Simulation summary

Task: estimate the GGA-PBEsol result for Mg6 S8 Ti1 in Fm-3m.
Answer: calculated E_g 1.07 eV

Q: What does rev-vdW-DF2 give for Bi8 Se3 in R-3m?
A: The formation energy from the elements is -0.17 eV/atom.

Q: What does HSE give for Cr1 Nb1 Pt6 in P-6m2?
A: The magnetization M is 0.41 μB/atom.

Task: estimate the DFT-LDA result for Co1 Cu4 In1 in F-43m (biaxially strained by +1.6% in the (001) plane).
Answer: magnetization M 0.16 μB/atom